Compound	Space group	Method	Result
Mg6Ni2Rh	Immm	DFT (r2SCAN)	L* value 82; colour parameter a* 1; b* coordinate in CIELAB colour space 8; chroma C* 8
EuCuSb	P6_3/mmc	DFT (r2SCAN)	ε2^inter(3 eV) 8.9; ε2^inter(5 eV) 7.4
Zr3Zn2In	P4/mmm	DFT (r2SCAN)	average volume of zirconium atoms by Bader partitioning 17.4 Å^3; average volume of zinc atoms by Bader partitioning 20.0 Å^3; average volume of indium atoms by Bader partitioning 25.2 Å^3
Y4Cu7O16	P-1	DFT (r2SCAN)	band-gap shift per unit pressure 2.4 meV/GPa; calculated band gap volume deformation potential -0.35 eV; incompressibility K 147 GPa
GaGeBr5	Cc	r²SCAN+rVV10	nearest-neighbour bond length d(Ga–Br) 2.30 angstrom; nearest-neighbour bond length d(Ge–Br) 2.35 angstrom
CsCuPuCl6	C2	r²SCAN+U+rVV10	Vzz at the Cs nucleus 2.29 ×10²¹ V/m²; (Vxx − Vyy)/Vzz at the Cs site 0.99; modulus of the cesium nuclear quadrupole coupling e²Qq/h 0.190 MHz; frequency of the uppermost Cs NQR line 0.036 MHz; Vzz at the Cu nucleus 1.62 ×10²¹ V/m²; (Vxx − Vyy)/Vzz at the Cu site 0.42
SrLa4ON4	I4/m	DFT (r2SCAN)	effective mass of electrons in the (001) plane 0.55 m_e; c-axis electron effective mass 0.44 m_e
Rb3NpF8	I4/mmm	hybrid DFT (HSE06)	calculated smallest direct gap 3.41 eV
TiSe	P-6m2	DFT (r2SCAN)	L* value 75; colour parameter a* -3; b* coordinate in CIELAB colour space 5; chroma C* 6
Ho3Ni6Si2	Im-3m	DFT (r2SCAN)	Vzz at the Ni nucleus 1.93 ×10²¹ V/m²; (Vxx − Vyy)/Vzz at the Ni site 0.35; modulus of the nickel nuclear quadrupole coupling e²Qq/h 7.58 MHz; frequency of the uppermost Ni NQR line 3.86 MHz; Vzz at the Si nucleus -0.39 ×10²¹ V/m²; (Vxx − Vyy)/Vzz at the Si site 0.00
C18H32Cl2N12O4Zn	P-1	r²SCAN+rVV10	conduction-band effective mass 2.30 m_e
Sr2Pd3Sb2As	Immm	DFT (r2SCAN)	unscreened Drude ħω_p 3.52 eV; smallest principal Drude plasma energy ħω_p 3.17 eV; energy of the lowest plasmon mode 12.84 eV; solar absorptance αs (opaque) 54 %; T_vis of a 10 nm film 40 %; width of the hyperbolic frequency range 0.00 eV
Sc3ZrRu4	R-3m	DFT (r2SCAN)	L* value 73; colour parameter a* -4; b* coordinate in CIELAB colour space 4; chroma C* 5
MgCd4Te5	I-4m2	r²SCAN+rVV10	number of electrons in occupied 4d states per Cd atom 10; occupied Cd 4d band centre relative to the VBM -8.21 eV; number of electrons in occupied 5s states per Te atom 1.9; occupied Te 5s band centre relative to the VBM -10.65 eV; number of electrons in occupied 5p states per Te atom 5.1; occupied Te 5p band centre relative to the VBM -1.88 eV
Cs2TeBr2F4	I4/mmm	r²SCAN+rVV10 shifted to the HSE06 gap	refractive index in the long-wavelength limit 1.78; optical permittivity ε_opt 3.17; index of refraction at 589 nm 1.90; zero-frequency electronic birefringence Δn(0) 0.467; birefringence Δn at 589 nm 0.698; direct-transition absorption onset at α = 1 × 10⁴ cm⁻¹ 3.23 eV
Tl2InAt3	Immm	r²SCAN+rVV10	energy above hull (E_hull) 29 meV/atom; density 7.35 g/cc; ΔHf (incl. SOC) -0.371 eV per atom
ZrPdAl2	P4/mmm	DFT (r2SCAN)	L* value 77; colour parameter a* -2; b* coordinate in CIELAB colour space 4; chroma C* 5
AgMnBr6	C2/m	r²SCAN+U+rVV10	net magnetic moment μ 0.49 μB/atom
C14H18N2Ni2O14	P-1	r²SCAN+U+rVV10	number of electrons in occupied 2p states per N atom 3.6; occupied N 2p band centre relative to the VBM -5.18 eV; number of electrons in occupied 1s states per H atom 0.5; occupied H 1s band centre relative to the VBM -6.75 eV; number of electrons in occupied 3d states per Ni atom 8.2; occupied Ni 3d band centre relative to the VBM -2.34 eV
Sc3Au2In	P4/mmm	DFT (r2SCAN)	density of states at the Fermi level 0.69 per eV per atom
C8H9BF5NS	P-1	r²SCAN+rVV10 shifted to the HSE06 gap	RI at 589 nm (vibration direction 53° from b) 1.55; refractive index n at 33° from [100] (λ = 589 nm) 1.75; RI at 589 nm (15° from the c axis) 1.83
Cs3Bi7Se12	Cm	r²SCAN+rVV10	effective electron mass at 25° to the [101] direction 0.17 m_e; electron effective mass along b 0.21 m_e; effective electron mass at 15° to the [10−1] direction 3.9 m_e
LiLa4CuO8	Cmmm	DFT (r2SCAN)	energy separation between the two highest valence bands 0.58 eV
Sc2RhGa3	Fmmm	DFT (r2SCAN)	unscreened Drude ħω_p 4.04 eV; smallest principal Drude plasma energy ħω_p 3.30 eV; energy of the lowest plasmon mode 13.98 eV; −ε′/ε″ (633 nm) 0.01; solar absorptance αs (opaque) 43 %; T_vis of a 10 nm film 25 %